[RPBE//r2SCAN+rVV10] rearranged variant of OH/a-InGaZnO4 after 5.2 F-for-OH substitutions per nm², removal of one surface atom as ZnF2(g), periodic surface cell, 1.16 nm² in area (remark: not checked against measurements; an upper bound; one patch of a glass that a learned potential made): E_rem, lowest value among the sites found, any ligands sourced from the surface = 2.94 eV
[rev-vdW-DF2//r2SCAN+rVV10] amorphous SiO2 surface with an OH density of 4.1 nm⁻², reaction O-H* + Ru(dmpd)2 → O-Ru(dmpd)* + Hdmpd (Ru(dmpd)2 = bis(2,4-dimethylpentadienyl)ruthenium) at a full inhibitor layer of bis(dimethylamino)dimethylsilane (bound by SiMe2(NMe2)2 + H* → SiC4H12N* + C2H7N; 2.1 per nm²), less one molecule per cell,, 1.45 nm² of surface per supercell (remark: not checked against measurements; one patch of a glass that a learned potential made; the reference layer relaxed to a lower form; the slab has a lower form): saddle-point energy relative to the isolated reactants = 0.72 eV, activation barrier from the adsorbed state = 1.43 eV, change in transition-state energy on inhibition, inhibited minus uninhibited, most favourable site on each surface = 0.54 eV, ΔEr for forming the adsorbed products from the non-interacting reactants = -0.24 eV, reaction energy to the fully separated products, referenced to the separated reactants = 1.14 eV
[optB88-vdW//rev-vdW-DF2] reaction Ru(EtCp)* + O* → Ru(cyclo[C(CHCH3)CHCHCHCH])* + OH* on Ru(0001) (remark: the same calculation in rev-vdW-DF2 missed its lab check; the barrier may be too low, as DFT didn't follow the whole path): activation energy relative to the separately adsorbed reactants = 1.52 eV
[r2SCAN+rVV10] Ag_2 cluster on 1L-WSe2, no chemical reaction with the support (remark: this method missed its lab check): energy of the heaped or upright form less the flat-lying form = 0.04 eV
[HSE06+D3(BJ)//r2SCAN+rVV10] Mo_2 on F-terminated Si(100)-(2×1), one F per dimer atom, lowest-energy configuration found, surface reaction allowed (remark: the same calculation in r2SCAN+rVV10 missed its lab check; an atom lies within the surface; includes the cost of raising sunken adatoms to the surface; it reacts with the surface, and a lower structure may well be missing): energy gain per atom on clustering of isolated adatoms (positive if clustering is favourable) = 0.71 eV